Simulation summary

MACE-MPA-0 (machine-learned potential) gives PtPd6Au2 (100) [C2/m] (12.5-Å-thick slab) an E_surf of 1.5 J/m^2. HISS predicts that Ag5Se (10-10) [P-62m] (13.1-Å-thick slab) (remark: doubtful: it includes the strain energy of another functional's geometry) has an E_surf of 0.5 J/m^2. r2SCAN gives the (11-20) surface of SnGe4S2Te3 [R3m] (8.1 Å film) an E_surf of 0.2 J/m^2. LDA gives IrNi (001) [I4_1/amd] (11.2-Å-thick slab) (remark: doubtful: it includes the strain energy of another functional's geometry) an E_surf of 3.9 J/m^2. LDA gives the (101) surface of La3Ti2N6 [I4/mmm] (7.7 Å film) (remark: doubtful: it includes the strain energy of another functional's geometry) an E_surf of 1.5 J/m^2. WC predicts that Rh3Al4 (0001) [R-3m] (6.7-Å-thick slab) (remark: doubtful: it includes the strain energy of another functional's geometry) has an E_surf of 1.6 J/m^2. vdW-DF3-opt1 predicts that TaNi5 (100) [Cmmm] (7.2-Å-thick slab) (remark: doubtful: it includes the strain energy of another functional's geometry) has an E_surf of 2.8 J/m^2. SOGGA gives Ca3Zn2Si4 (010) [C2/m] (4.1-Å-thick slab) (remark: doubtful: it includes the strain energy of another functional's geometry) an E_surf of 1.1 J/m^2. r2SCAN+SOC gives NbWMo3 (100) [I4mm] (11.1-Å-thick slab) (remark: doubtful: it includes the strain energy of another functional's geometry) an E_surf of 3.6 J/m^2. r2SCAN+SOC gives the (010) surface of CuTiGe [Pnma] (7.6 Å film) (remark: doubtful: it includes the strain energy of another functional's geometry) an E_surf of 1.9 J/m^2. HSE06 predicts that Ru3GeSi2 (110) [P4/mmm] (8.3-Å-thick slab) (remark: doubtful: it includes the strain energy of another functional's geometry) has an E_surf of 1.7 J/m^2. r2SCAN+rVV10 gives Na2CrF4 (010) [P2_1/c] (18.7-Å-thick slab) an E_surf of 0.6 J/m^2. SG4 predicts that Au2Cu2Sn (100) [P4/mbm] (10.4-Å-thick slab) (remark: doubtful: it includes the strain energy of another functional's geometry) has an E_surf of 1.2 J/m^2. PET-OMat-S (machine-learned potential) predicts that ordered AlP0.5Sb0.5 (010) [Pmc2_1] (14.2-Å-thick slab) has an E_surf of 0.5 J/m^2. r2SCAN+D3(BJ)-ATM gives Ca6IrAg5 (010) [Cmmm] (7.6-Å-thick slab) an E_surf of 0.8 J/m^2. LDA predicts that AuGa (110) [Pnma] (7.8-Å-thick slab) (remark: doubtful: it includes the strain energy of another functional's geometry) has an E_surf of 1.1 J/m^2. PBEsol predicts that Y4RuCu2Zn (11-20) [R-3m] (7.3-Å-thick slab) has an E_surf of 1.2 J/m^2. EAM (force field) gives WCo (10-10) [P6_3/mmc] (12.4-Å-thick slab) an E_surf of 2.3 J/m^2. HISS gives SrCuGe (11-20) [P6_3/mmc] (8.3-Å-thick slab) (remark: doubtful: it includes the strain energy of another functional's geometry) an E_surf of 1.0 J/m^2. PBEsol predicts that SrHN (010) [Pnma] (3.9-Å-thick slab) has an E_surf of 0.6 J/m^2. HSE06 predicts that La3In2Ga2 (010) [C2/m] (4.1-Å-thick slab) (remark: doubtful: it includes the strain energy of another functional's geometry) has an E_surf of 1.0 J/m^2. LDA gives the (10-10) surface of In5Bi [R32] (9.9 Å film) (remark: doubtful: it includes the strain energy of another functional's geometry) an E_surf of 0.5 J/m^2. PBEsol gives the (110) surface of MgCo3Al2 [P4/mmm] (4.0 Å film) an E_surf of 1.9 J/m^2. HSE06 gives the (110) surface of Ta2NbAsP2 [Amm2] (9.5 Å film) (remark: doubtful: it includes the strain energy of another functional's geometry) an E_surf of 2.9 J/m^2. r2SCAN+D3(BJ)-ATM+SOC predicts that NbMo2Al8 (100) [C2/m] (4.5-Å-thick slab) (remark: doubtful: it includes the strain energy of another functional's geometry) has an E_surf of 2.4 J/m^2. PBEsol predicts that Ag6Al (001) [C2/m] (12.6-Å-thick slab) has an E_surf of 1.2 J/m^2. PBEsol predicts that Ru2CoAl3 (11-20) [P-3m1] (10.4-Å-thick slab) has an E_surf of 2.5 J/m^2. PBEsol gives InBiSe2 (11-20) [R3m] (4.2-Å-thick slab) an E_surf of 0.3 J/m^2. MACE-MPA-0 (machine-learned potential) predicts that YbNi2B2C (100) [I4/mmm] (5.2-Å-thick slab) has an E_surf of 1.8 J/m^2. HSE06 predicts that the (11-20) surface of MgPbSe2 [R3m] (10.0 Å film) has an E_surf of 0.3 J/m^2. r2SCAN gives Ba8AuIn2 (001) [C2/m] (7.6-Å-thick slab) an E_surf of 0.5 J/m^2. PBEsol gives KRhF6 (11-20) [R-3m] (11.3-Å-thick slab) an E_surf of 0.1 J/m^2.